First-principles data

[r2SCAN0] monoclinic magnesium wolframate: formation enthalpy = -2.61 eV/atom [measured: formation enthalpy = -366.3 kcal/mol (298 K)]
[r2SCANh] InSc2S4 (space group #227): volume = 22.4 Å³ per atom
[r2SCAN meta-GGA] AgZrSc2 (space group #225), (331) slab: surface formation energy = 1.34 J/m2
[r2SCAN meta-GGA] Cd3ZnO4 (space group Pmn21): electronic contribution to the dielectric constant from r2SCAN = 6.92
[HSE06 hybrid DFT] Ga4CdSb4S (space group #8): theoretical electronic band gap = 0.83 eV
[r2SCAN meta-GGA] Au2PdHf (space group #59), (100) slab: E_vac − EF = 4.68 eV
[r2SCAN meta-GGA] IrMn3Nb2 (space group #194): mass density = 10.09 g/cm³, decomposition energy (negative if stable) = 7 meV/atom, energy of cohesion = 5.22 eV/atom, density of states at the Fermi level = 0.64 per eV per atom
[HSE06 hybrid DFT] chalcopyrite MgSiSb2: theoretical minimum direct energy gap = 1.45 eV, theoretical band gap with SOC = 1.30 eV
[r2SCAN meta-GGA] anti-Th3P4-type Y4Sb3, spin-paired calculation: theoretical electronic band gap = 0.00 eV
[r2SCAN meta-GGA] Bi2Au2Ba (space group #11), neutral Bi vacancy, bismuth chemical potential at its upper limit: energy of formation = 0.71 eV
[r2SCAN meta-GGA] SrCa(O2)2 (space group C2), neutral Sr vacancy: total magnetic moment change ΔM upon vacancy formation = 2 Bohr magnetons
[r2SCAN meta-GGA] AlNbIr2 (space group #225), (111) slab: E_vac − EF = 4.94 eV
[the study of adsorption in HSE06+D4 (starting from r2SCAN's structures)] molybdenum boron carbide (space group #63), (010) slab: ΔE_ads(CO) at the HSE06-D4 level = -1.62 eV
[r2SCAN meta-GGA] IrNb8Ta7C16 (space group #2), (301) slab: surface formation energy = 1.56 J/m2
[band alignment (HSE06, as a correction to r2SCAN+rVV10)] Sc2Sr3O6 (space group #139), (001) slab (remark: about 0.5 eV more on a face of like energy): minimum band offset relative to InP (HSE06) = -0.16 eV, HSE06 valence band offset (hole barrier) from InP at the most stable surface = -0.16 eV
[r2SCAN meta-GGA] W3B2 (space group #65) (remark: with spin-orbit coupling): decomposition energy (negative if stable) = 32 meV/atom
[RPBE] Sn3PdBa (space group #107), (112) slab: ΔE_ads of undissociated CO2 at the RPBE level = -0.13 eV
[r2SCAN meta-GGA] gallium orthovanadate (space group #82): electron polaron level below the CBM = 1.55 eV, self-trapping energy EST for electrons = 0.63 eV, depth of the self-trapped electron level on V = 1.55 eV
[r2SCAN meta-GGA] tin(II) tetraborate (space group #31), (010) slab: surface formation energy = 0.58 J/m2
[r2SCAN+rVV10] NH4SnI3 (space group #62): mass density = 4.20 g/cm³, decomposition energy (negative if stable) = 1 meV/atom, energy of cohesion = 2.95 eV/atom
[r2SCAN meta-GGA] Zn12Ca (space group #139): mass density = 6.86 g/cm³, decomposition energy (negative if stable) = 46 meV/atom, energy of cohesion = 1.67 eV/atom, density of states at the Fermi level = 0.23 per eV per atom
[r2SCAN meta-GGA] HfZnO3 (space group #167): magnetic moment per atom = 0.00 μB per atom
[r2SCAN, without spin-orbit coupling, over all directions] Al4GeC4 (space group #186): electron effective mass m* = 0.31 m_0
[r2SCAN+D4] Bi8Se3 (space group #166): K0 = 34 GPa